bare Mo(110) slab, reaction HfCl4 → HfCl3* + Cl* at a full inhibitor layer of pyridine (bound by pyridine → C5H4N* + ½ H2; 4.6 per nm²), less one molecule per cell,, simulation cell cross-section 1.54 nm² by rev-vdW-DF2//r2SCAN+rVV10 (remark: not checked against measurements; the inhibitors move aside, over an unknown barrier) → final-state energy with products adsorbed, relative to reactants at infinite separation -0.80 eV
reaction Ru(EtCp)2* + O* → Ru(cyclo[C(CHCH3)CHCHCHCH])(EtCp)* + OH* on Ru(0001) by RPBE//rev-vdW-DF2 (remark: this method puts whole depositions too far uphill) → energy of reaction with all species adsorbed separately -0.23 eV